DFT results

non-crystalline InGaZnO₄ formed by cooling at 3 kelvin per picosecond, O atom (neighbours Zn at 1.86 Å (which has 4 O), In at 2.06 Å (6 O), In at 2.09 Å (6 O)), defect-free, quenched sample 1 by r2SCAN ΔSCF (remark: not checked against measurements; a learned potential made the glass) → core-level O 1s binding-energy shift (relative to its element's mean in the defect-free film) -0.57 eV
hydroxylated α-cristobalite SiO₂(101) (single silanols, 4.9 OH/nm²), O atom (in C9H17N2O3Zr; bonded to H and O; accepting an H bond from O, donating an H bond to O) of the adsorbed product of the step O-Zr(C5H5)(NMe2)2* + O3 → O-Zr(C5H5)(NMe2)(NMeCH2-OOOH)* (earlier: ZrCp(NMe2)3 binds at O-H and loses NMe2 as HNMe2), coverage 0.61 per nm² by HSE06 ΔSCF on r2SCAN+rVV10 geometries (remark: not checked against measurements; the product may have lower forms; less sure, as electrons probably drifted into a level that the hole pulls down) → core-level O 1s binding-energy shift (relative to O bonded to O in gaseous O3) -2.50 eV
monoclinic HfO₂ in P2₁/c, no. 14, Se(O) center, charge +2, on the O site with 3 Hf at 2.04 to 2.14 Å, atom: O with 1 Se at 1.92 Å and 3 Hf at 2.13 to 2.25 Å, 1.9 Å from the defect by PBEsol ΔSCF on r2SCAN geometries (remark: such values missed their lab check) → core-level O 1s binding-energy shift (relative to the same site in the perfect crystal) 1.51 eV, core-level O 1s binding-energy shift (relative to the mean over O's sites in the perfect crystal) 1.27 eV